Calculated properties

According to optB88-vdW//rev-vdW-DF2, SiH3Br adsorbed on Sc/Si-terminated ScSi(010) (axes c < a < b) (remark: the same calculation in rev-vdW-DF2 missed its lab check; some starts fell apart, so it may be short-lived) has an adsorption energy E_ads (negative = bound) of -1.74 eV and a formation energy taking SiH₄(g), HBr(g) and H₂(g) as reference states of -2.50 eV.